Calculated properties

| Formula | System | Functional | Remark | Result |
|---|---|---|---|---|
| m-ZrO₂ (space group P21/c) with substitutional Y at 6.25% and Ga at 6.25% of cation sites plus charge-compensating vacancies at 3.12% of O sites | stress-free, Zr₂₈Y₂Ga₂O₆₂ SQS supercell, one configuration | r2SCAN+rVV10 | - | tr(ε^S)/3 (static, relative) 19.3; lowest principal clamped static permittivity ε^S 16.7; ε2^S (static, ε1^S ≤ ε2^S ≤ ε3^S, principal values) 19.8; largest principal static relative permittivity ε^S 21.4 |
| perovskite-structured BaTiO₃ | (110) film at -2% biaxial strain, space group Amm2, pseudocubic axes a ≤ b, single domain at 0 K and fixed strain | DFT-LDA | the same calculation in r2SCAN+rVV10 missed its lab check; the cell is polar, so this may be a frozen ferroelectric's response | mean static relative permittivity 92.5; through-thickness static relative permittivity 64.7; static dielectric constant along a 72.1; total (electronic + ionic) dielectric constant along b 72.3; static relative permittivity along the c axis 133 |
| polar orthorhombic (Pca21) ZrO2 with Cd on 9.38% of the cation sites and compensating vacancies on 4.69% of the O sites | stress-free, one quasi-random Zr29Cd3O61 cell | r2SCAN+rVV10 | the polar phase is strongly distorted; linear only in small fields | tr(ε^S)/3 (static, relative) 32.7; static dielectric tensor component ε11 at fixed strain, with 1 along the long axis a 24.5; ε22^S (static) 28.4; εc at fixed strain (static, polar axis) 45.1 |
| monoclinic (P21/c) ZrO2 with La on 12.5% of the cation sites and compensating vacancies on 3.12% of the O sites, with the dopants filling adjacent cation planes in turn, normal to the polar phase's a axis | Zr₂₈La₄O₆₂ supercell, cell shape and volume relaxed to zero stress | GGA-PBEsol | - | tr(ε^S)/3 (static, relative) 22.1; lowest principal clamped static permittivity ε^S 18.6; ε2^S (static, ε1^S ≤ ε2^S ≤ ε3^S, principal values) 23.1; largest principal static relative permittivity ε^S 24.5 |
| polar o-phase of Hf₀.₅Zr₀.₅O₂ (Pca2₁) | (101) film, +1% epitaxial strain, one Hf₁₆Zr₁₆O₆₄ SQS supercell | r²SCAN | not checked against measurements | tr(ε^S)/3 (static, relative) 24.7; through-thickness static dielectric constant at fixed strain 22.8; average ion-clamped dielectric constant ε∞ 4.88; static dielectric tensor component ε11 at fixed strain, with 1 along the long axis a 20.9; ε22^S (static) 27.7; εc at fixed strain (static, polar axis) 25.6 |
| perovskite-type SrTiO₃/BaTiO₃ superlattice with (001) interfaces | 1 and 1 cation planes in turn, stress-free, space group Cm, pseudocubic axes a ≤ b, single domain at 0 K and fixed strain | r2SCAN+rVV10 with PBEsol's Born charges and ε∞ | this method missed its lab check; functionals disagree over twofold along one direction; the cell is polar, so this may be a frozen ferroelectric's response; omits the quantum motion that keeps real SrTiO3 non-polar | mean static relative permittivity 107; out-of-plane static dielectric constant 102; static dielectric constant along a 109; total (electronic + ionic) dielectric constant along b 109; static relative permittivity along the c axis 102 |
| perovskite BaTiO3 with 2 Ta for Ti and 1 Ba vacancy in 8 formula units | lowest arrangement found, stress-free, space group Cm, pseudocubic axes a ≤ b ≤ c, single domain at 0 K and fixed strain | DFT-LDA | the same calculation in r2SCAN+rVV10 missed its lab check; the cell is polar, so this may be a frozen ferroelectric's response | mean static relative permittivity 82.3; static dielectric constant along a 95.3; total (electronic + ionic) dielectric constant along b 95.3; static relative permittivity along the c axis 56.5 |
| P42/nmc-phase ZrO₂ with 6.25% Si on the cation sublattice, dopants filling neighbouring cation planes one by one, the planes normal to the b axis of the polar phase | Zr₃₀Si₂O₆₄ supercell, cell shape and volume relaxed to zero stress | GGA-PBEsol | the same calculation in r2SCAN+rVV10 missed its lab check | tr(ε^S)/3 (static, relative) 37.0; lowest principal clamped static permittivity ε^S 24.7; ε2^S (static, ε1^S ≤ ε2^S ≤ ε3^S, principal values) 39.1; largest principal static relative permittivity ε^S 47.4 |
| tetragonal (P42/nmc) HfO2 with N on 3.12% of the anion sites and compensating vacancies on 1.56% of the O sites | stress-free, Hf32O61N2 cell | r2SCAN+rVV10 | this method missed its lab check; the tetragonal cell is distorted, and is tetragonal only on average; linear only in small fields; the atoms moved further after the cell was relaxed, which leaves some stress | tr(ε^S)/3 (static, relative) 49.0; lowest principal clamped static permittivity ε^S 18.7; ε2^S (static, ε1^S ≤ ε2^S ≤ ε3^S, principal values) 44.6; largest principal static relative permittivity ε^S 83.5 |
| monoclinic (P21/c) ZrO2 with In on 6.25% of the cation sites and compensating vacancies on 1.56% of the O sites | clamped to the polar phase's (001) plane at 0% biaxial strain, in its own lowest orientation, one quasi-random Zr30In2O63 cell | r2SCAN+rVV10 | not checked against measurements | tr(ε^S)/3 (static, relative) 19.4; static relative permittivity perpendicular to the film plane, strain held fixed, long axis along the normal and twofold axis lying in the plane 16.3; average ion-clamped dielectric constant ε∞ 4.86; lowest principal clamped static permittivity ε^S 16.0; ε2^S (static, ε1^S ≤ ε2^S ≤ ε3^S, principal values) 20.8; largest principal static relative permittivity ε^S 21.4 |
| ZrO₂ in the tetragonal P42/nmc phase with 6.25% aluminum and 6.25% tantalum substitution on the cation sublattice | film constrained in plane to the (001) net of the polar phase, biaxially strained by 0%, own lowest-energy orientation, alloy modeled by one Zr₂₈Al₂Ta₂O₆₄ SQS | GGA-PBEsol | the same calculation in r2SCAN+rVV10 missed its lab check; the tetragonal cell is distorted, and is tetragonal only on average | tr(ε^S)/3 (static, relative) 42.3; static relative permittivity perpendicular to the film plane, strain held fixed, 4-fold axis lying in the plane 51.6; lowest principal clamped static permittivity ε^S 19.8; ε2^S (static, ε1^S ≤ ε2^S ≤ ε3^S, principal values) 46.6; largest principal static relative permittivity ε^S 60.4 |
| tetragonal Hf₀.₅Zr₀.₅O₂ (P42/nmc) whose O sites are 3.12% vacant, uncompensated | film constrained in plane to the (111) net of the polar phase, biaxially strained by 0%, own lowest-energy orientation, alloy modeled by one Hf₁₆Zr₁₆O₆₂ SQS | DFT-LDA | the same calculation in r2SCAN+rVV10 missed its lab check | tr(ε^S)/3 (static, relative) 48.3; static permittivity normal to the film at fixed strain, with its fourfold axis at about 55° to the film's normal 50.6; lowest principal clamped static permittivity ε^S 19.5; ε2^S (static, ε1^S ≤ ε2^S ≤ ε3^S, principal values) 56.0; largest principal static relative permittivity ε^S 69.4 |
| polar orthorhombic (Pca21) Hf0.5Zr0.5O2 with Mg on 3.12% of the cation sites and compensating vacancies on 1.56% of the O sites | stress-free, one quasi-random Zr16Hf15MgO63 cell | DFT-LDA | - | tr(ε^S)/3 (static, relative) 22.8; static dielectric tensor component ε11 at fixed strain, with 1 along the long axis a 19.9; ε22^S (static) 24.5; εc at fixed strain (static, polar axis) 24.0 |
| ZrO₂ in the polar orthorhombic Pca2_1 structure with La replacing 6.25% and Al replacing 6.25% of the cations, charge-balanced by vacancies on 3.12% of the O sites | stress-free, Zr₂₈La₂Al₂O₆₂ SQS supercell, one configuration | HSE | the polar phase is strongly distorted; linear only in small fields | tr(ε^S)/3 (static, relative) 34.4; static dielectric tensor component ε11 at fixed strain, with 1 along the long axis a 21.9; ε22^S (static) 31.1; εc at fixed strain (static, polar axis) 50.4 |
| polar Pca2₁ HfO₂ containing Gd on 6.25% of cation sites together with compensating O-site vacancies on 1.56% of O sites | (111) film, +3% epitaxial strain, one Hf₃₀Gd₂O₆₃ SQS supercell | r²SCAN | not checked against measurements | tr(ε^S)/3 (static, relative) 29.7; through-thickness static dielectric constant at fixed strain 26.8; average ion-clamped dielectric constant ε∞ 4.62; static dielectric tensor component ε11 at fixed strain, with 1 along the long axis a 20.7; ε22^S (static) 30.8; εc at fixed strain (static, polar axis) 37.6 |
| monoclinic (P21/c) HfO2 with Y on 6.25% of the cation sites and compensating vacancies on 1.56% of the O sites | clamped to the polar phase's (001) plane at -1% biaxial strain, in its own lowest orientation, one quasi-random Hf30Y2O63 cell | r2SCAN+rVV10 | not checked against measurements | tr(ε^S)/3 (static, relative) 16.7; static relative permittivity perpendicular to the film plane, strain held fixed, long axis along the normal and twofold axis lying in the plane 14.5; average ion-clamped dielectric constant ε∞ 4.55; lowest principal clamped static permittivity ε^S 14.1; ε2^S (static, ε1^S ≤ ε2^S ≤ ε3^S, principal values) 17.7; largest principal static relative permittivity ε^S 18.3 |
| P21/c HfO₂ with 12.5% of the cations replaced by Gd and 12.5% by Nb | stress-free, Hf₂₄Gd₄Nb₄O₆₄ SQS supercell, one configuration | r2SCAN+rVV10 | - | tr(ε^S)/3 (static, relative) 19.6; lowest principal clamped static permittivity ε^S 15.6; ε2^S (static, ε1^S ≤ ε2^S ≤ ε3^S, principal values) 20.5; largest principal static relative permittivity ε^S 22.6 |
| P21/c Hf₀.₅Zr₀.₅O₂ with N substituting on 6.25% of anion sites, charge-balanced by O vacancies at 3.12% site concentration | stress-free, Hf₁₆Zr₁₆O₅₈N₄ SQS supercell, one configuration | r²SCAN | - | tr(ε^S)/3 (static, relative) 18.6; lowest principal clamped static permittivity ε^S 16.2; ε2^S (static, ε1^S ≤ ε2^S ≤ ε3^S, principal values) 19.6; largest principal static relative permittivity ε^S 19.9 |
| monoclinic (P21/c) HfO2 with Y on 12.5% of the cation sites and compensating vacancies on 3.12% of the O sites, with the dopants clustered on neighbouring sites | Hf₂₈Y₄O₆₂ supercell, cell shape and volume relaxed to zero stress | GGA-PBEsol | - | tr(ε^S)/3 (static, relative) 17.7; lowest principal clamped static permittivity ε^S 15.2; ε2^S (static, ε1^S ≤ ε2^S ≤ ε3^S, principal values) 18.0; largest principal static relative permittivity ε^S 19.8 |
| rutile TiO2 with 2 V for Ti and 2 N for O in 8 formula units | lowest arrangement found, stress-free, space group P1, the ideal rutile cell's axes a ≤ b, single domain at 0 K and fixed strain | GGA-PBEsol | the same calculation in r2SCAN+rVV10 missed its lab check; the cell is polar, so this may be a frozen ferroelectric's response; undoped rutile TiO2 comes out much too soft | mean static relative permittivity 75.7; static dielectric constant along a 76.7; total (electronic + ionic) dielectric constant along b 71.2; static relative permittivity along the c axis 79.2 |
| P21/c HfO₂ with 6.25% of the cations replaced by Sc, charge-balanced by O vacancies at 1.56% site concentration | film constrained in plane to the (111) net of the polar phase, biaxially strained by -1%, own lowest-energy orientation, alloy modeled by one Hf₃₀Sc₂O₆₃ SQS | DFT-LDA | not checked against measurements; the monoclinic phase is strongly distorted | tr(ε^S)/3 (static, relative) 21.1; static permittivity normal to the film at fixed strain, with its long axis at about 55° to the film's normal, its twofold axis at about 55° to the film's normal and the normal within its acute angle 20.4; average ion-clamped dielectric constant ε∞ 4.94; lowest principal clamped static permittivity ε^S 15.5; ε2^S (static, ε1^S ≤ ε2^S ≤ ε3^S, principal values) 20.3; largest principal static relative permittivity ε^S 27.5 |
| P21/c Hf₀.₅Zr₀.₅O₂ with 18.8% of the cations replaced by Dy, charge-balanced by O vacancies at 4.69% site concentration | stress-free, Hf₁₃Zr₁₃Dy₆O₆₁ SQS supercell, one configuration | DFT-LDA | - | tr(ε^S)/3 (static, relative) 17.6; lowest principal clamped static permittivity ε^S 15.6; ε2^S (static, ε1^S ≤ ε2^S ≤ ε3^S, principal values) 18.1; largest principal static relative permittivity ε^S 19.2 |
| tetragonal Hf₀.₅Zr₀.₅O₂:Sn (P42/nmc, Sn at 18.8% of cations) | stress-free, Hf₁₃Zr₁₃Sn₆O₆₄ SQS supercell, one configuration | DFT-LDA | the same calculation in r2SCAN+rVV10 missed its lab check; linear only in small fields; functionals disagree widely | tr(ε^S)/3 (static, relative) 65.8; lowest principal clamped static permittivity ε^S 19.3; ε2^S (static, ε1^S ≤ ε2^S ≤ ε3^S, principal values) 74.8; largest principal static relative permittivity ε^S 103.3 |
| tetragonal HfO₂:Ce (P42/nmc, Ce at 3.12% of cations) | stress-free, Hf₃₁CeO₆₄ SQS supercell, one configuration | GGA-PBEsol | the same calculation in r2SCAN+rVV10 missed its lab check; functionals disagree widely | tr(ε^S)/3 (static, relative) 81.5; lowest principal clamped static permittivity ε^S 18.7; ε2^S (static, ε1^S ≤ ε2^S ≤ ε3^S, principal values) 110.4; largest principal static relative permittivity ε^S 115.3 |